Computed values

molecular N2 trapped interstitially in an amorphous In/Ga/Zn oxide, In:Ga:Zn = 3:2:1, vs. gas-phase N2, Fermi level set to the CB edge, site by a void, relaxed structure for q = 0: N2 molecule, r(N–Zn) = 2.43 Å at one end, no N–metal bond at the other
functional: HSE
remark: a learned potential made the glass; not checked against measurements; without dispersion; one site in one model
E^f (q = 0): 1.57 eV

PdHg (P213), r2SCAN structure
functional: PBEsol + Boltzmann transport with a constant mean free path
remark: the same calculation in r2SCAN missed its lab check
apparent carrier conc. n_Hall at 295 K (from magnitude of avg. RH): 7.45 ×10²² cm⁻³
Hall mobility per nm of mean free path at 295 K: 0.648 cm2/V·s

MeOH adsorbed on bare TiN(111), ending in Ti, coverage 1.08 per nm², intact
functional: r2SCAN+rVV10
remark: the slab's magnetism is unchecked; the slab's magnetism is probably much exaggerated; at best metastable, as a reacted form is lower in r2SCAN+rVV10
surface preparation energy (distortion to the adsorption geometry): 0.04 eV
adsorbate contribution to the deformation energy: 0.08 eV
interaction energy (E_int) of the distorted fragments, adsorbate and surface: -1.17 eV
E_ads,nl (nonlocal dispersion part of the adsorption energy): -0.23 eV
adsorption-induced change in zero-point energy: -0.01 eV
maximum adsorbate vibrational wavenumber (harmonic approximation): 3243 cm⁻¹

layered hexagonal (held flat) Al0.67Sc0.33N with B on 16.7% of the cation sites, clamped to the wurtzite phase's (0001) plane at +2% biaxial strain, one quasi-random Al24Sc16B8N48 cell
functional: r²SCAN
remark: not checked against measurements
cell length a: 3.285 angstrom
unit-cell dimension along the c axis: 4.661 angstrom